Simulation summary

When Ga5PtW2 [P4/mmm, #123] is calculated with PET-OMat-S (machine-learned potential), the Voigt–Reuss–Hill shear modulus is 44.10 GPa, the Hill-averaged Young's modulus is 120.4 GPa, the elastic modulus C11 is 204.5 GPa, the elastic modulus C12 is 168.2 GPa, the elastic modulus C13 is 92.74 GPa and the elastic modulus C33 is 229.3 GPa.